1. Cs2HfZrBr6 (#164): PBEsol average volume per atom 31.4 Å³/atom
2. Ti4Ir7Co (#12), at 2.5 gigapascals: PBEsol average DOS within approximately ±0.4 eV of the Fermi level 1.218 states/eV per atom
3. AsTaF8 (#65): PBE+D3(BJ) heat of formation -2.55 eV per atom
4. Cd5Hg3S7Se (#160): LAK mh* (harmonic average over directions) 0.302 m_e
5. PbGe (F-43m), on the lattice of SnGe: PBEsol average nearest-neighbor distance 2.645 Å, average of the 4 shortest interatomic distances from the Pb site 2.645 Å
6. InGa6AlN8 (#8), uniaxial [100] strain of +3%: PBEsol mh* (harmonic average over directions) 0.498 m_e, strain-induced change in total energy 9.426 meV atom⁻¹, uniaxial stress (tension positive) 8.710 GPa
7. CdHgS2 (#156), (10-10) biaxial strain, ε = -3.6%: Stillinger-Weber (force field) average volume per atom 23.9 Å³/atom
8. Ba2ZrSnO6 (#123): MACE-MPA-0 (machine-learned potential) bulk modulus B0 141 GPa
9. Mg4TiSnO8 (#216): PBE+U calculated min. direct gap 3.054 eV
10. MgZn3O4 (Amm2): PBE lattice parameter along the a axis 3.295 Å, b 7.928 Å, c-axis lattice parameter 7.903 Å, ρ 4.576 g/cm^3, average nearest-neighbor distance 1.970 Å
11. MgO (#136), uniaxial [001] strain of -1%: rigid-ion Morse (force field) strain-induced change in total energy 0.305 meV atom⁻¹, uniaxial stress (tension positive) -0.774 GPa
12. Cr2WMoS8 (#156): r2SCAN+rVV10 (remark: doubtful: it includes the strain energy of another functional's geometry) heat of formation -0.85 eV per atom